First-principles data

Calculations on In(NH3)(NH2)F2 in P21/c with r²SCAN+rVV10 yield a ratio of bulk to shear moduli (K/G) of 2.57, a v_l of 4.34 km s⁻¹, a S-wave velocity V_S of 2.20 km s⁻¹, a v_m of 2.46 km s⁻¹, a Debye temperature θ_D of 355 K and a minimum lattice thermal conductivity of 1.1 W/mK. Calculations on Cu2PO4 in P-1 with r2SCAN yield a ratio of bulk to shear moduli (K/G) of 2.21, a v_l of 5.49 km s⁻¹, a S-wave velocity V_S of 2.92 km s⁻¹, a v_m of 3.26 km s⁻¹, a Debye temperature θ_D of 428 K and a minimum lattice thermal conductivity of 1.2 W/mK. With r2SCAN, we obtain for LaGaN in R-3m (remark: metallic, and in good metals electrons carry most of the heat) a ratio of bulk to shear moduli (K/G) of 1.83, a v_l of 5.08 km s⁻¹, a S-wave velocity V_S of 2.86 km s⁻¹, a v_m of 3.18 km s⁻¹, a Debye temperature θ_D of 353 K and a minimum lattice thermal conductivity of 0.84 W/mK. Calculations on HoHg2 in P6/mmm with r2SCAN (remark: metallic, and in good metals electrons carry most of the heat) yield a ratio of bulk to shear moduli (K/G) of 2.26, a v_l of 3.01 km s⁻¹, a S-wave velocity V_S of 1.59 km s⁻¹, a v_m of 1.78 km s⁻¹, a Debye temperature θ_D of 185 K and a minimum lattice thermal conductivity of 0.42 W/mK. Calculations on Sr2NiCuN in P4/mmm with r2SCAN (remark: metallic, and in good metals electrons carry most of the heat) yield a ratio of bulk to shear moduli (K/G) of 1.91, a v_l of 4.65 km s⁻¹, a S-wave velocity V_S of 2.58 km s⁻¹, a v_m of 2.88 km s⁻¹, a Debye temperature θ_D of 314 K and a minimum lattice thermal conductivity of 0.73 W/mK. Calculations on CaYZnIn in F-43m with r2SCAN (remark: metallic, and in good metals electrons carry most of the heat) yield a ratio of bulk to shear moduli (K/G) of 1.53, a v_l of 4.34 km s⁻¹, a S-wave velocity V_S of 2.56 km s⁻¹, a v_m of 2.84 km s⁻¹, a Debye temperature θ_D of 287 K and a minimum lattice thermal conductivity of 0.61 W/mK. With r2SCAN, we obtain for Mo3CoB3 in Cmcm (remark: metallic, and in good metals electrons carry most of the heat) a ratio of bulk to shear moduli (K/G) of 1.57, a v_l of 8.28 km s⁻¹, a S-wave velocity V_S of 4.86 km s⁻¹, a v_m of 5.38 km s⁻¹, a Debye temperature θ_D of 739 K and a minimum lattice thermal conductivity of 2.1 W/mK. With r²SCAN+U, we obtain for Sr2CoMoO6 in P21/c a ratio of bulk to shear moduli (K/G) of 2.30, a v_l of 6.39 km s⁻¹, a S-wave velocity V_S of 3.35 km s⁻¹, a v_m of 3.75 km s⁻¹, a Debye temperature θ_D of 482 K and a minimum lattice thermal conductivity of 1.4 W/mK. Calculations on Sr2In2Ge3 in C2/m with r2SCAN (remark: metallic, and in good metals electrons carry most of the heat) yield a ratio of bulk to shear moduli (K/G) of 1.66, a v_l of 3.88 km s⁻¹, a S-wave velocity V_S of 2.24 km s⁻¹, a v_m of 2.49 km s⁻¹, a Debye temperature θ_D of 245 K and a minimum lattice thermal conductivity of 0.51 W/mK. Calculations on CoIrGe4 in P4/mmm with r2SCAN (remark: metallic, and in good metals electrons carry most of the heat) yield a ratio of bulk to shear moduli (K/G) of 4.23, a v_l of 4.53 km s⁻¹, a S-wave velocity V_S of 1.92 km s⁻¹, a v_m of 2.17 km s⁻¹, a Debye temperature θ_D of 257 K and a minimum lattice thermal conductivity of 0.74 W/mK. With r2SCAN, we obtain for V2NiPd3 in Pmm2 (remark: metallic, and in good metals electrons carry most of the heat) a ratio of bulk to shear moduli (K/G) of 2.33, a v_l of 5.41 km s⁻¹, a S-wave velocity V_S of 2.83 km s⁻¹, a v_m of 3.16 km s⁻¹, a Debye temperature θ_D of 394 K and a minimum lattice thermal conductivity of 1.1 W/mK. Calculations on Cu2Mg2(PO4)2(OH)2·5H2O in C2/c with r²SCAN+rVV10 yield a ratio of bulk to shear moduli (K/G) of 2.29, a v_l of 6.39 km s⁻¹, a S-wave velocity V_S of 3.36 km s⁻¹, a v_m of 3.75 km s⁻¹, a Debye temperature θ_D of 544 K and a minimum lattice thermal conductivity of 1.7 W/mK. With r2SCAN, we obtain for Hf2ON2 in P1 a ratio of bulk to shear moduli (K/G) of 2.07, a v_l of 5.93 km s⁻¹, a S-wave velocity V_S of 3.21 km s⁻¹, a v_m of 3.59 km s⁻¹, a Debye temperature θ_D of 458 K and a minimum lattice thermal conductivity of 1.3 W/mK. Calculations on face-centered cubic Tm with r2SCAN (remark: metallic, and in good metals electrons carry most of the heat) yield a ratio of bulk to shear moduli (K/G) of 1.91, a v_l of 2.73 km s⁻¹, a S-wave velocity V_S of 1.52 km s⁻¹, a v_m of 1.69 km s⁻¹, a Debye temperature θ_D of 162 K and a minimum lattice thermal conductivity of 0.33 W/mK. In the lab, Tm (P63/mmc) shows a longitudinal speed of sound of 3.009 km/s (293 K), a transverse speed of sound of 1.77 km/s and a Debye temperature of 200 K (low-temperature limit). Calculations on C18H33N3O5 in P1 with r²SCAN+rVV10 yield a ratio of bulk to shear moduli (K/G) of 2.18, a v_l of 3.84 km s⁻¹, a S-wave velocity V_S of 2.05 km s⁻¹, a v_m of 2.29 km s⁻¹, a Debye temperature θ_D of 335 K and a minimum lattice thermal conductivity of 1.1 W/mK. Calculations on Ba2Sr8Pd in P-1 with r2SCAN (remark: metallic, and in good metals electrons carry most of the heat) yield a ratio of bulk to shear moduli (K/G) of 1.80, a v_l of 2.61 km s⁻¹, a S-wave velocity V_S of 1.47 km s⁻¹, a v_m of 1.64 km s⁻¹, a Debye temperature θ_D of 129 K and a minimum lattice thermal conductivity of 0.22 W/mK.